Simulation summary

Calculations on Cu on Ga's site in Ga3AlP4 [P-43m] (an ordered alloy) with DFT (r2SCAN) yield a Q_Bader(Cu), q = -2 of 0.26 e.